| compound | theory | remark | E_th (thermochemical, 0 K) [eV] |
|---|---|---|---|
| SnF₃(C₂H₄)⁺ formation from gas-phase SnF₄(C₂H₄) (e⁻ + SnF₄(C₂H₄) → SnF₃(C₂H₄)⁺ + F + 2e⁻) | PBE0-D3(BJ)//ωB97X-D3(BJ) | not checked against measurements | 12.50 |
| the gas-phase dissociative electron attachment e⁻ + MoO2F2 → MoO2F + F⁻ | PBE0-D3(BJ)//ωB97X-D3(BJ) | not checked against measurements | 2.32 |
| the gas-phase dissociative ionization e⁻ + TiCl3(OH) → TiCl3 + OH⁺ + 2 e⁻ | PBE0-D3(BJ)//ωB97X-D3(BJ) | not checked against measurements | 17.21 |
| gas-phase dissociative electron attachment e⁻ + BMe2(SiCl3) → BMe(SiCl3)⁻ + CH3 | CCSD(T)//ωB97X-D3(BJ) | not checked against measurements | 2.77 |
| Co(CO)⁺ formation from gas-phase CoI(CO) (e⁻ + CoI(CO) → Co(CO)⁺ + I + 2e⁻) | PBE0-D3(BJ)//ωB97X-D3(BJ) | not checked against measurements | 10.38 |
| gas-phase ion-pair formation e⁻ + Ru(allyl)Cl(CO) → Ru(allyl)(CO)⁺ + Cl⁻ + e⁻ | B2GP-PLYP-D3(BJ)//ωB97X-D3(BJ) | not checked against measurements | 7.57 |
| polar dissociation of an isolated SiH(OSiH₃) molecule to SiH⁺ and SiH₃O⁻ by electron impact | CCSD(T)//ωB97X-D3(BJ) | not checked against measurements | 9.99 |
| electron-impact ion-pair formation from gas-phase Sn(NH₂) giving Sn⁺ + NH₂⁻ | CCSD(T)//ωB97X-D3(BJ) | not checked against measurements | 9.42 |